DFT (LDA) predicts that the (001) surface of Pt5P2 (C2/c) (11.0 Å film) (remark: doubtful: it includes the strain energy of another functional's geometry) has a specific surface energy of 1.93 J m-2.